At the HISS level, interstitial Si near the interface of Si4O5N2 on Si(001) (depth 0.3 Å in amorphous Si4O5N2 measured from interface 1, bonds to 1 N and 3 Si in the +2 charge state and to 1 O and 2 Si in the -2 state) (remark: one site in one model; one charge is only metastable; includes a wider rearrangement of the stack; the defect moves or rebonds away from this site; a charge may be bound only by the small cell; the same calculation in HSE06 missed its lab check) shows an ε(-1/-2) − E_VBM, Si of 1.93 eV.
At the DFT-PBEsol level, the band of the less bonded N-H stretch of hydrogen-bonded NH2 bonded to Al (one mode per cell) at the reacting site after the step N-H* + HfCl4 → N-HfCl3* + HCl on NH2/H-terminated AlN(10-10) (one NH2 on each surface Al, one H on each surface N) (simulation cell of 0.9 nm²) (remark: the product may have lower forms) shows an average length of the stretching bonds of 1.021 Å.
According to DFT-HSE06, a La_{Zr}-Ta_{Hf} pair in ordered Hf0.5Zr0.5O2 (Pc, No. 7) (polar orthorhombic phase, Hf and Zr in alternate (001) planes, charge -1, spin 1/2, about C1 symmetry, nucleus: O with 1 Ta at 2.14 Å, 2 Zr at 2.14 to 2.29 Å and 1 Hf at 2.20 Å, 2.14 Å from the atom with the most spin) has an isotropic hyperfine parameter a for ¹⁷O of 1.58 MHz, an axial component of the ¹⁷O hyperfine tensor, (A∥ − A_iso)/2 of -3.25 MHz, a spin density integrated over the atom's Voronoi cell of 0.038 electrons and a local p-channel spin population (PAW-sphere projection) of 0.005 electrons.
According to r2SCAN-D4/SMD//B3LYP-D4, H3PO4-mediated Si–O bond scission in aqueous SiF3-OSn(OH)3 (a molecular model of tin silicate) (plus 3 explicit H2O, etchant conc. 1 M, proceeding associatively) (remark: this method missed its lab check; in ωB97M-V/SMD it lies below a neighboring minimum, so is no barrier from that side; includes the metal's uptake of water; the metal may hold too few waters; forms with a further bridge, which can be much lower, were left out) has a Gibbs free energy of the fourth transition state (H transfer) relative to the separated reactants at 25 °C of -52.2 kJ/mol.
According to r2SCAN+rVV10, the band of the Ga-F stretch of F bonded to Ga and W (mixed with the W-O stretch of OH bonded to Ga and W; one mode per cell) at the reacting site before the step O-WF5* + H2O → O-WF4(OH)* + HF (earlier: WF6 binds at O-H and loses F as HF) on a-InGaZnO4 with 6.9 surface OH sites per nm² (simulation cell of 1.2 nm²) (remark: one small patch, and a learned potential made the glass) has an average length of the stretching bonds of 1.948 Å, an axial component of the bond's Cartesian interatomic force constant of 6.1 eV/Å² and a share of the assigned vibration in the band of 45 %.
At the BEEF-vdW on rev-vdW-DF2 geometries level, an ordered monolayer of the phosphonic acid C12H27O3P (R-PO(OH)2 → RPO3* + H2, R = dodecyl) on clean Ni(111) (grafting density 3.21 molecules/nm², 1 per simulation cell) (remark: this kind of calculation missed its lab check; such changes were mostly too negative) shows an overlayer-induced change in work function ΔW of -0.71 eV.
At the DFT-PBEsol level, randomly placed Cr atoms on W sites in W (Im-3m) (25.0 per 100 lattice sites) shows a typical spacing from one chromium atom to the closest other chromium atom of 2.61 Å, a typical nearest-neighbor distance from Cr to W of 2.59 Å and a typical spacing from one tungsten atom to the closest other tungsten atom of 2.64 Å.
At the harmonic transition-state theory on r2SCAN+rVV10//rev-vdW-DF2 level, the reaction CH3CH(CH3)O* → CH3CHCH3* + O* on Si/Ti-terminated Ti5Si3(0001) (remark: the same calculation in rev-vdW-DF2 missed its lab check on barriers; run without spin, with rev-vdW-DF2's change with spin added; the program warned about an electronic state; an adsorbed atom has sunk below the surface) shows a log10 of the reverse rate coefficient in s⁻¹ per surface site at 300 °C, for unit coverages of the reacting species of -13.6.
At the r2SCAN with semicore states level, an In atom (bonded to 5 O at 2.07 to 2.28 Å) (the higher in coupling of 2 such) in amorphous In-Zn oxide (In:Zn = 1:2) (defect-free, quenched sample 6) (remark: such values missed their lab check, which had only other elements; a learned potential made the glass; the sign means little, as η is near 1) shows a nuclear quadrupole interaction constant C_Q(¹¹⁵In) of 311 MHz.
At the r2SCAN molecular dynamics level, the recoil ejection of O from the surface of amorphous HfO2 surface with 6.7 OH per square nanometre (O atom 3.17 Å below the topmost atom, with 3 O-Hf bonds to the surface, 12.65 eV recoil along the outward surface normal, 1.19 nm² cell, 0 K, single trajectory) (remark: a learned potential made the glass) shows a maximum restoring force F_max on O of 5.59 eV/Å, an outward z-displacement of O at max. force of 0.98 Å, a zenith angle of the direction of travel as the ejected O clears the surface of 26 deg, an in-plane kinetic energy of O on leaving the surface of 0.46 eV, a kinetic energy in the slab upon escape of the oxygen atom of 0.55 eV and a largest substrate-atom displacement u_max at the instant the emitted O gets clear of 0.50 Å.
According to r2SCAN+rVV10//rev-vdW-DF2, the reaction MoCp(CO)2(NO)* → Mo(cyclo[CCHCHCHCH])(CO)2(NO)* + H* on Mo(321) precovered with 1.8 (Cp) per nm² (A = 1.67 nm²) (remark: the same calculation in rev-vdW-DF2 missed its lab check on clean surfaces' barriers) has an Ea,app (from the gas-phase reactant) of -5.34 eV and an ETS(covered) − ETS(clean), both relative to the gas phase of 0.41 eV.
According to DFT-r2SCAN, a free-standing 4.88 nm thick (100) film of PtAl (P213) (40 atomic layers, both faces Al/Pt-terminated and cut 0.92 Å above the next Al/Pt layer, 300 K, current along the more conductive in-plane <100> axis, by projection on atomic spheres) has a fraction of the ballistic conductance carried by layer 31 from the top (Al/Pt) of 1.9 %, a fraction of the ballistic conductance carried by layer 32 from the top (Al/Pt) of 2.0 %, a fraction of the ballistic conductance carried by layer 33 from the top (Al/Pt) of 2.1 %, a fraction of the ballistic conductance carried by layer 34 from the top (Al/Pt) of 2.3 %, a fraction of the ballistic conductance carried by layer 35 from the top (Al/Pt) of 2.5 % and a fraction of the ballistic conductance carried by layer 36 from the top (Al/Pt) of 2.9 %.
At the r2SCAN+rVV10 level, BF3 adsorbate on F-modified α-cristobalite SiO2(101) (F: 4.9 nm⁻²) (associative (non-dissociative) adsorption at 0.61 nm⁻²) shows a d_min(B_ads···F_surf), nonbonded of 2.54 Å and a largest adsorption-induced change in B-F bond length of 0.010 Å.
According to r2SCAN+rVV10, the band of the N-H stretch of weakly hydrogen-bonded NH bonded to three Ga (one mode per cell) at the reacting site after the step N-H* + SiMe3(NMe2) → N-SiMe3* + HNMe2 on NH2/H-terminated GaN(10-10) (one NH2 on each surface Ga, one H on each surface N) (simulation cell of 1.0 nm²) (remark: the product may have lower forms) has an average length of the stretching bonds of 1.023 Å, an axial component of the bond's Cartesian interatomic force constant of 38.8 eV/Å² and a H···N H-bond distance of 2.54 Å.
According to DFT-r2SCAN, an O atom (bonded to 3 Ga; 3.32 Å from the defect) at an O vacancy (charge 0; the missing O was bonded to 1 In and 3 Ga; nearest metals Ga at 1.6 Å, Ga at 1.7 Å, Ga at 2.3 Å, In at 2.7 Å and Ga at 3.2 Å) in amorphous indium gallium oxide with an atomic In:Ga ratio of 1:2 (remark: such values missed their lab check; a learned potential made the glass) has a ¹⁷O QCC (C_Q) of 6.33 MHz and an asymmetry ηQ of the quadrupole coupling tensor of 0.30.
According to r2SCAN+rVV10, the etch step (*GeH)(*Si)2Si(OH) + H2O(g) → (*GeH)(*Si)Si(OH)2 + *SiH (H2O breaking the Si-Si back bond) on H-terminated Si0.5Ge0.5(100)-(2×1) with one H per dimer atom (reacting Si initially bonded to O (1.66 Å), Si (2.35 Å), Si (2.36 Å) and Ge (2.47 Å), breaking the 2.36 Å bond, cell area 1.22 nm²) (remark: this method missed its lab check on barriers; one random arrangement of the alloy) has a forward barrier from the adsorbed state of 1.56 eV, an energy of the transition state with respect to the infinitely separated reactants of 1.05 eV and an Ea (reverse) of 1.55 eV.
According to (RPA+rSE)@PBEsol//r2SCAN+rVV10, the reaction O(surface) + H2S(g) → S(surface) + H2O(g) on initially bare α-Al2O3(0001), after replacing 10.2 O per nm² by S (cell area 1.37 nm²) (remark: not checked against measurements; a rebuilt layer, which a real surface needn't reach) has a mean differential reaction energy over the range from zero to this coverage of 0.96 eV.
At the B3LYP-D4/C-PCM with no outer waters level, the aqueous species Si(C2O4)3²⁻ (octahedral, singlet, ligand bound by 6 carboxyl O; ligand, in any protonation state: oxalate) shows a Si–O coordination distance for the bound carboxyl group of 1.785 Å.
At the PBEsol (partly with r2SCAN force constants) + T-matrix and Boltzmann transport level, H on Te's site in ZnTe (F-43m) (charge +1, H relaxed off the site, like an interstitial beside a vacancy, no free-carrier scattering, 1e20 defects/cm³) (remark: the same calculation in r2SCAN missed its lab check on dopants that give free carriers; the defect's scattering is probably a little low) shows a lattice thermal conductivity κL at 200 K of 8.94 W m-1 K-1, a lattice thermal conductivity κL at 400 K of 5.80 W m-1 K-1 and a lattice thermal conductivity κL at 600 K of 4.32 W m-1 K-1.
According to ωB97X-D3(BJ), gaseous Ir(CH3O)3F3 has an electric dipole magnitude of 3.41 D.
At the r2SCAN-D4/SMD//B3LYP-D4 with no outer waters level, the aqueous conversion of [Co(C2H3O2)3(H2O)3]⁻ (octahedral, quartet, ligand bound by 3 carboxyl O) to [Co(C2H3O2)3(H2O)]⁻ (octahedral, quartet, ligand bound by 5 carboxyl O) (balanced by liquid water; ligand, in any protonation state: acetate) (remark: not checked against measurements) shows a standard free energy change ΔG° at 25 °C of -7.8 kJ/mol.
According to LAK on r2SCAN geometries, an O atom (bonded to 4 Ga at 1.97 to 2.11 Å) in amorphous In-Ga-Zn oxide (In:Ga:Zn = 1:4:1) (defect-free, quenched sample 7) (remark: such values missed their lab check; a learned potential made the glass) has a ¹⁷O QCC (C_Q) of 1.44 MHz.
According to LAK ΔSCF on r2SCAN geometries, the nearest metal to an H on metal at an O vacancy holding one H (charge -1; with two electrons trapped on metals) in amorphous indium zinc oxide with an atomic In:Zn ratio of 2:1 (remark: not checked against measurements; a learned potential made the glass; without the cell's charged background, about 0.2 eV higher per unit of positive charge; most sites may ionize in a larger cell; some sites aren't minima in HSE06; some sites include a lasting rearrangement of the glass; most sites are probably less stable than at charge +1) has an average In 3d chemical shift at 12 indium sites from the mean indium binding energy in the defect-free film of 0.00 eV, a lower end of the range of In 3d binding-energy shifts ΔEb at 12 In sites (zero at the In mean of the film without defects) of -0.25 eV, an In 3d BE shift vs. the defect-free film's In mean (highest of 12 sites occupied by In) of 0.34 eV, an In 3d core-level binding energy shift relative to the In average in the defect-free film, averaged over the 7 sites bonded to 4 O and 1 H of 0.04 eV, an In 3d core-level binding energy shift relative to the In average in the defect-free film, averaged over the 4 sites bonded to 5 O and 1 H of -0.02 eV and an average Zn 2p chemical shift at 8 zinc sites from the mean zinc binding energy in the defect-free film of 0.21 eV.
At the transition-state theory with Eckart tunneling on CCSD(T)//ωB97X-D3(BJ) level, the gas-phase proton-transfer reaction TiF4 + HBr → TiBrF3 + HF (remark: the same calculation in ωB97M-V missed its lab check on rates; its basis overbinds saddles with such heavy atoms, so the barrier is probably too low) shows a log10 of the high-pressure-limit rate constant (cm³ molecule⁻¹ s⁻¹) at 100 °C of -19.9, a log10 of the high-pressure-limit rate constant (cm³ molecule⁻¹ s⁻¹) at 200 °C of -18.4, a log10 of the high-pressure-limit rate constant (cm³ molecule⁻¹ s⁻¹) at 300 °C of -17.3 and a log10 of the high-pressure-limit rate constant (cm³ molecule⁻¹ s⁻¹) at 400 °C of -16.6.
According to HSE06 on r2SCAN geometries, an In atom (bonded to 6 O; 3.48 Å from the defect) at an O vacancy (charge +2; the missing O was bonded to 3 In and 1 Zn; nearest metals In at 2.5 Å, In at 2.6 Å, Zn at 2.7 Å, In at 2.9 Å and In at 3.4 Å) in amorphous multicomponent oxide with In, Ga and Zn cations in a mole ratio of 3:1:1 (remark: such values missed their lab check, which had only other elements; a learned potential made the glass; the sign means little, as η is near 1) has a nuclear quadrupole interaction constant C_Q(¹¹⁵In) of -154 MHz.
At the DFT-HSE06 level, Li_{i} in Bi3SbTe6 (R-3m, No. 166) (ordered phase of the alloy) (remark: a lower state may be missing; this method missed its lab check) shows a highest stable defect charge state of 1 e and a lowest thermodynamically stable charge state of 0.00 e.
At the r2SCAN with semicore states level, a Ga atom (bonded to 5 O at 1.88 to 2.02 Å) in amorphous In-Ga-Zn oxide (In:Ga:Zn = 1:2:1) (defect-free, quenched sample 8) (remark: such values missed their lab check; a learned potential made the glass) shows a ⁷¹Ga NMR quadrupolar coupling parameter C_Q of -16.0 MHz.
At the TASK level, C on Si's site with added H near the interface of SiO2 on the polar faces of 4H-SiC (6.4 Å into the 4H-SiC from interface 2, the C face, (000-1), of 4H-SiC against SiO2) (remark: one site in one model; shallow levels aren't counted; the passivant doesn't stay bonded at the defect) shows an equilibrium defect charge at EF − EV = 0, referenced to the 4H-SiC valence band of 1 e and a stable charge q for a Fermi energy at the 4H-SiC conduction-band edge of -1 e.
According to binary-encounter-Bethe (BEB) theory on G0W0 levels//ωB97X-D3(BJ), gaseous SnH3(hmds) (name: (bis(trimethylsilyl)amido)trihydridotin) (remark: this method missed its lab check) has a peak electron-impact total ionization cross section (TICS) of 33.8 Å².
At the RPBE level, H interstitial segregant at the (103)[010] symmetrical tilt grain boundary in C11b-type WSi2 (A = 1.00 nm² per solute) (remark: not checked against measurements) shows a minimum segregation energy over all sites, referenced to an interstitial site in bulk WSi2 (negative = attractive) of -0.16 eV.
At the r2SCAN+rVV10 level, the etch step (*Si)2(*SiH)SiH + F2(g) → (*Si)2SiHF + *SiHF (F2 breaking the Si-Si dimer bond; biaxially strained by +2%) on Si(100)-2×1 with the dangling bond of every dimer atom saturated by one H (in-plane cell area of 1.23 nm²) (remark: not checked against measurements) shows a reaction energy from separated reactants to product of -7.92 eV and a reaction energy from separated reactants to product at the most favorable site found of -8.01 eV.
According to transition-state theory on rev-vdW-DF2//r2SCAN+rVV10, the reaction CH3(g) + H* → CH4(g) (abstraction by a radical) at a surface C atom on (110) diamond surface with H coverage (surface supercell of 1.07 nm²) (remark: r2SCAN+rVV10 missed its lab check on barriers) has a log10 of the reaction rate per free site in s⁻¹ from the gas at 1 Torr and 700 °C of 3.3, a log10 of the reaction rate per free site in s⁻¹ from the gas at 1 Torr and 900 °C of 3.5 and a log10 of the reaction rate per free site in s⁻¹ from the gas at 1 Torr and 1100 °C of 3.7.